First-principles data

[r2SCAN, against HSE06's band edges] BaNb2O6 (space group P-3, No. 147), H_i defect: donor level below the CBM = 1.37 eV, acceptor ionisation energy (EA − EV) = 4.14 eV, energy separation between the deepest defect level and the nearest band edge = 1.37 eV, formation energy of H_i⁺ at the VBM relative to H2 gas = -2.46 eV
[r²SCAN] CoPt (space group P4/nmm, No. 129): bulk modulus K = 240 GPa
[r²SCAN] SrLa2Ge2Si (space group Cmcm): E_form = -0.80 eV per atom
[r²SCAN] Lu2NiSb2 (space group P-4m2): E_form = -1.02 eV per atom
[r²SCAN] MgGaCrO4 (space group Imma, No. 74), (103) face: surface energy γ = 1.86 J m-2
[r²SCAN] Bi3O3(AsO4) (space group R3m, No. 160), (11-20) face: IP = 5.99 eV
[r²SCAN] Nb7SeS (space group C2/m, No. 12): weighted surface energy γ̄ (Wulff shape) = 1.25 J m-2, percentage area of the main crystallographic form in the equilibrium habit = 49 %, flatness of the Wulff construction = 2.01, elongation of the Wulff shape = 1.24, sphericity of the Wulff shape = 0.82, energy of formation for a particle 5 nanometres in size = -0.252 eV per atom
[HSE] Gd2TiO5 (space group P21/c): high-frequency dielectric constant = 3.78, frequency of the lowest Γ-point optical mode = 58 1/cm, wavenumber of the highest vibrational mode at the Brillouin zone center with TO–LO splitting = 863 1/cm
[r²SCAN] ZrZnPb (space group P63/mmc, No. 194): atomic volume = 20.8 Å³ per atom
[r²SCAN] Na18LiSr2Mg19RhBi19 (space group P1, No. 1), (001) face: r²SCAN adsorption energy E_ads of molecularly adsorbed CH4 = -0.10 eV
[r²SCAN] BPH (space group P3m1): magnetic moment per atom = 0.00 Bohr magnetons per atom
[r2SCAN+rVV10] HfTa5O8(PO4)2(P2O7)F3 (space group P-1): atomic volume = 14.5 Å³ per atom